First-principles data

At the r2SCAN level, Sr2Pt3AuSi4 (P-4m2, No. 115) shows a D(EF) with spin-orbit interaction of 0.38 per eV per atom.
At the r²SCAN+U level, BaNi3FeO8 (C2/m, No. 12) shows an atomic volume of 13.9 Å³ per atom.
According to r2SCAN, Zr2Ga (I4/mcm, No. 140) has an intensity reflection coefficient at 450 nm of 50 %, an intensity reflection coefficient at 550 nm of 47 %, an intensity reflection coefficient at 633 nm of 49 % and an intensity reflection coefficient at 650 nm of 50 %.
According to r2SCAN, GaAlS3 (Cc, No. 9) has an electron band mass of 0.45 m0.